Compound & Symmetry & System & Theory & Remark & Result \\
\hline
tetragonal Ga1 Pd1 Zr2 & P4/mmm, tetragonal & - & DFT (PBEsol) & doubtful & mean carrier speed at the Fermi energy 3.408 10⁵ m/s \\
tetragonal Bi1 Pb2 Sr1 & P4/mmm, tetragonal & +1.6% biaxial strain parallel to (110), zero out-of-plane strain & OFR2 & - & mean carrier speed at the Fermi energy 6.189 10⁵ m/s; energy relative to the unstrained structure 4.113 meV atom⁻¹; average in-plane stress (tensile positive) 1.485 GPa \\
tetragonal ordered Hf0.5Ti0.5Ru & P4/mmm, tetragonal & - & DFT (LDA) & doubtful & mean carrier speed at the Fermi energy 7.038 10⁵ m/s \\
CsCl-type iron monosilicide & - & +2% biaxial strain parallel to (110), zero out-of-plane strain & DFT (LDA) & doubtful & mean carrier speed at the Fermi energy 1.692 10⁵ m/s \\
tetragonal Mg1 Rh2 W1 & P4/mmm, tetragonal & biaxially strained by +4.5% in the (100) plane & TASK & doubtful & mean carrier speed at the Fermi energy 5.093 10⁵ m/s \\
IrPt & P4/mmm & - & N12 & doubtful & mean carrier speed at the Fermi energy 4.053 10⁵ m/s \\
L1₂-ordered Pd3Ag & - & -2.25% biaxial strain parallel to (001), zero out-of-plane strain & hybrid DFT (HSE06) & doubtful & mean carrier speed at the Fermi energy 4.099 10⁵ m/s \\
rhombohedral Cu2 Li1 Sr1 & R-3m, rhombohedral & - & r2SCAN+SOC & - & mean carrier speed at the Fermi energy 6.229 10⁵ m/s \\